First-principles data

Compound	Space group	Functional	Theoretical band gap [eV]
Sr2ZrTiO6	Fm-3m	an optimally tuned hybrid with spin-orbit coupling	4.51
LuCd2NbO6	R-3	HSE	4.30